Calculated properties

Task: estimate the r²SCAN result for the Ru-Ga-Al compound RuGaAl [P4/mmm, tetragonal].
Answer: V/N 13.8 A^3/atom

Q: What does r²SCAN give for Y5Bi2O6F9 [C2, monoclinic]?
A: The formation energy from the elements is -3.64 eV atom⁻¹.

Task: estimate the HSE06+D3 result for TiGe2N4 [R-3m, rhombohedral].
Answer: net magnetic moment μ 0.00 μB per atom

Q: What does r²SCAN give for tetragonal Mo2N(105)?
A: The E_surf is 2.42 J/m^2.

Task: estimate the r²SCAN result for the (010) surface of SrWO4 [P21/c].
Answer: ionization energy 7.63 eV

Task: estimate the Boltzmann equation in r²SCAN result for strontium tungsten oxide (Sr3WO6) [P21/c, monoclinic] (temperature: 300).
Answer: r2SCAN BTE lattice thermal conductivity at room temperature, averaged over x, y and z 1.78 W/m·K, lowest principal lattice thermal conductivity at room temperature from the phonon Boltzmann equation with r2SCAN force constants 1.68 W/m·K, anisotropy factor κ_lat(max)/κ_lat(min) at room temperature from the BTE with the r2SCAN meta-GGA 1.15, mode-averaged phonon linewidth normalized by frequency at room temperature with the r2SCAN meta-GGA 4.6 % and r2SCAN coherence fraction κC/(κP + κC) at room temperature 26 %

Q: What does r²SCAN+rVV10 give for InTeSe [P21/c, monoclinic]?
A: The formation energy from the elements is -0.39 eV atom⁻¹.

Task: estimate the r²SCAN result for HfTiCuAl5 [Pmm2].
Answer: D_calc 5.66 g/cm3, ΔE vs. competing phases 8 meV/atom, cohesive energy Ec 4.55 eV atom⁻¹ and DOS at EF 0.27 per eV per atom

In the lab, Tl3AsSe3 (R3m) shows a band gap of 1.3 eV.
Task: estimate the HSE06 result for Tl3AsSe3 [P213].
Answer: computed energy gap 1.56 eV

Task: estimate the Boltzmann equation in r²SCAN+U result for potassium nickel cobalt oxide (KNi2CoO6) [C2/c, monoclinic].
Answer: proportion of κ_lat due to intermode phonon tunnelling at room temperature (Boltzmann transport, r²SCAN+U) 3.29 %, κL,max/κL,min (r2SCAN+U, 300 K) 27.8, lowest directional κL at room temperature (r²SCAN+U) 2.05 W/m·K, average frequency-normalised phonon broadening at room temperature at the r2SCAN+U level 0.6 % and average lattice thermal conductivity at room temperature from the Boltzmann transport equation with r2SCAN+U 36.67 W/m·K

Q: What does r²SCAN give for lanthanum tin telluride (La2SnTe) [P4/mmm, tetragonal]?
A: The D_calc is 6.20 g/cm3, the ΔE vs. competing phases is 7 meV/atom, the cohesive energy Ec is 4.77 eV atom⁻¹ and the DOS at EF is 0.25 per eV per atom.

Task: estimate the r²SCAN result for ordered Hf0.5Zr0.5CoSb [P-4m2, tetragonal].
Answer: net magnetic moment μ 0.00 μB per atom

Q: What does r²SCAN+rVV10 give for KBa3Hf2Nb2O12 [P-4m2, tetragonal]?
A: The K0 is 184 GPa.

Q: What does r²SCAN give for BeHfSiO5 [P1, triclinic]?
A: The formation energy from the elements is -3.12 eV atom⁻¹.

Q: What does r²SCAN give for lanthanum aluminum fluoride (LaAlF6) [R-3m, rhombohedral]?
A: The shear modulus G is 46 GPa and the Young's modulus is 124 GPa.

Task: estimate the Boltzmann equation in r²SCAN result for gallium aluminum oxide (Ga2AlO4) [C2/m, monoclinic] (temperature: 300).
Answer: r2SCAN BTE lattice thermal conductivity at room temperature, averaged over x, y and z 20.13 W/m·K, lattice thermal conductivity along the least conductive direction at room temperature (r2SCAN) 9.49 W/m·K, maximum-to-minimum directional phonon thermal conductivity ratio at room temperature from the r²SCAN functional 3.4, mode-averaged phonon linewidth normalized by frequency at room temperature with the r2SCAN meta-GGA 1.1 % and proportion of κL due to wave-like phonon tunnelling at room temperature (Boltzmann equation, r2SCAN) 1.00 %

Task: estimate the HSE06 result for Pt2In2O7 [Fd-3m].
Answer: formation energy from the elements -1.11 eV atom⁻¹

Q: What does r²SCAN give for La3Ti2Ge4N11 [P4]?
A: The V/N is 14.6 A^3/atom.

Task: estimate the r²SCAN result for Rb3K3BaHfNb6O21 [P1].
Answer: formation energy from the elements -2.87 eV atom⁻¹

Task: estimate the PBEsol result for ordered Hf0.75Ti0.25O2 [P-43m, cubic] (remark: without LO-TO splitting).
Answer: highest phonon wavenumber at q = 0 (without LO–TO splitting) 730 cm⁻¹

Q: What does r²SCAN give for Hg2GeTe4 [I-4, tetragonal]?
A: The V/N is 33.6 A^3/atom.

Task: estimate the r²SCAN result for BePO2N(110) [Cc, monoclinic].
Answer: E_surf 0.95 J/m^2

Q: What does r²SCAN give for lithium titanium oxide (Li2Ti2O3) [R-3m, rhombohedral]?
A: The V/N is 8.7 A^3/atom.

Task: estimate the PBEsol result for magnesium cobalt boride (MgCoB4) [Cmmm, orthorhombic].
Answer: lowest principal resistivity ρ_min at room temperature (phonon scattering only) 12.16 uOhm cm, maximum-to-minimum directional resistivity ratio 2.25, phonon contribution to the electrical resistivity at 77 K (Ziman formula) 0.56 uOhm cm, temperature coefficient of the phonon-limited resistivity at room temperature 0.552 % per K, Drude relaxation time at room temperature 33.1 fs and ħω_p (PBEsol) 2.80 eV